We ran HISS on the (11-20) facet of magnesium beryllium zinc telluride (MgBeZn2Te4) (space group P3m1) (4.2 Å thick layer) and found that its VBM depth below vacuum is 6.61 eV. We ran SCAN on the (100) facet of rubidium sodium sulfide (RbNaS) (space group P4/nmm) (11.6 Å thick layer) and found that its VBM depth below vacuum is 3.83 eV. We ran N12 on ZnSrOTe(11-20) (space group P63mc) (8.3 Å thick layer) and found that its VBM depth below vacuum is 4.57 eV. When a neutral Te_Bi center in a sheet of SiBiTe3 (30-atom host supercell) is calculated with HSE06 hybrid DFT, the VBM depth below vacuum is 4.43 eV. When the (11-20) facet of potassium praseodymium sulfide (KPrS2) (space group R-3m) (4.1 Å thick layer) is calculated with DFT (PBEsol), the VBM depth below vacuum is 3.26 eV. We ran rev-vdW-DF2 on the (100) surface of Sr2OPo (space group P4/nmm) (9.6 Å film) and found that its VBM depth below vacuum is 3.82 eV. When an I_Br center in a sheet of YFBr2 (1/18 substitution) is calculated with HSEsol, the VBM depth below vacuum is 7.84 eV. We ran r2SCAN meta-GGA on rock salt lithium iodide(110) (8.4 Å thick layer) and found that its VBM depth below vacuum is 6.21 eV. In the lab, LiI (Fm-3m) shows an ionisation energy of 7.3 eV (photoemission threshold). We ran DFT (PBEsol) on a (001) film of LaBiO4 (about 10 Å thick (on the ordered crystal's own axes)) and found that its VBM depth below vacuum is 5.80 eV. When the (010) surface of Cu2CdSiS3Se (space group Cm) (3.9 Å film) is calculated with r2SCAN+D3(BJ)-ATM, the VBM depth below vacuum is 5.81 eV. When the (100) facet of sodium cadmium indium sulfide (NaCd2InS4) (space group I-42m) (6.0 Å thick layer) is calculated with DFT-LDA, the VBM depth below vacuum is 5.53 eV. When gallium(III) phosphide(001) (space group P42/mnm) (5.8 Å thick layer) is calculated with PBEsol+D3, the VBM depth below vacuum is 5.29 eV. As measured, GaP (F-43m) has an ionisation energy of 6.01 eV.